First-principles data

crystal & space group & system & functional & remark & result \\
\hline
Ag$_{2}$MgSiSe$_{3}$S & Cm & Vac$_\text{S}$ defect & HSE06 & - & E(2+/0) - E$_{VBM}$ 0.49 eV; E$_{CBM}$ - E(2+/0) 1.41 eV; acceptor ionization energy (0/-) 1.62 eV; E$_{CBM}$ - E(0/-) 0.28 eV \\
monoclinic HfO2 & P21/c & F on O's site next to a vacancy of Hf & PBE0 & the host may rearrange around F_O–v_Hf(+1); the host may rearrange around F_O–v_Hf(0) & E(+/0) - E$_{VBM}$ 1.50 eV \\
AgInGeTe4 & I-4 & Te vacancy & r2SCAN+rVV10 with HSE06 band edges & - & E(2+/0) - E$_{VBM}$ 0.08 eV; E$_{CBM}$ - E(2+/0) 1.27 eV; acceptor ionization energy (0/-) 0.79 eV; E$_{CBM}$ - E(0/-) 0.55 eV; E(-/2-) - E$_{VBM}$ 0.90 eV; E$_{CBM}$ - E(-/2-) 0.44 eV \\
Ba2Y2O5 & C2/m & Cl on O's site, site 2a at 0 0 0 & HSE06 & - & E(+/0) - E$_{VBM}$ 4.31 eV; donor ionization energy (+/0) 0.04 eV \\
monoclinic ZrO2 & P21/c & F on O's site next to Ga on Zr's site & HSE06 & - & E(+/0) - E$_{VBM}$ 0.50 eV; donor ionization energy (+/0) 4.71 eV; E(0/2-) - E$_{VBM}$ 4.94 eV; E$_{CBM}$ - E(0/2-) 0.26 eV \\
LaYTe$_{3}$ & Cmcm & N$_\text{Te}$ defect, Wyckoff position 4c at (0, 0.91, 0.25) & r2SCAN+rVV10 with HSE06 band edges & - & acceptor ionization energy (0/-) 0.02 eV; E$_{CBM}$ - E(0/-) 0.55 eV \\
antifluorite Ca$_{2}$Ge & - & Vac$_\text{Ge}$ defect & r2SCAN with HSE06 band edges & further charges may be stable & E(2+/+) - E$_{VBM}$ 0.93 eV; E$_{CBM}$ - E(2+/+) 0.10 eV; E(+/0) - E$_{VBM}$ 1.01 eV; donor ionization energy (+/0) 0.02 eV \\
GaAl$_{3}$O$_{6}$ & P$\bar{1}$ & N$_\text{O}$ defect, Wyckoff 2i, at 0.26 0.51 0.0 in direct coordinates & r2SCAN with HSE06 band edges & - & E(+/0) - E$_{VBM}$ 1.20 eV; donor ionization energy (+/0) 4.56 eV; acceptor ionization energy (0/-) 3.31 eV; E$_{CBM}$ - E(0/-) 2.46 eV \\
w-AlN & - & nearest-neighbor C$_\text{N}$–Sc$_\text{Al}$ pair & HSE06 & - & E(3+/0) - E$_{VBM}$ 0.50 eV; E$_{CBM}$ - E(3+/0) 5.10 eV; acceptor ionization energy (0/-) 2.18 eV; E$_{CBM}$ - E(0/-) 3.42 eV \\
zinc-blende GaAs & - & nearest-neighbor Se$_\text{As}$–Vac$_\text{Ga}$ pair & r2SCAN & - & acceptor ionization energy (0/-) 0.11 eV; E(-/2-) - E$_{VBM}$ 0.34 eV \\
BaCa$_{2}$MgSi$_{2}$O$_{8}$ & P$\bar{3}$ & Vac$_\text{Ba}$ defect & r2SCAN with HSE06 band edges & further charges may be stable & E(-/2-) - E$_{VBM}$ 1.83 eV; E$_{CBM}$ - E(-/2-) 5.11 eV \\
BaCuSF & P4/nmm & interstitial H & r2SCAN with HSE06 band edges & further charges may be stable & E(+/-) - E$_{VBM}$ 1.43 eV; E$_{CBM}$ - E(+/-) 1.33 eV \\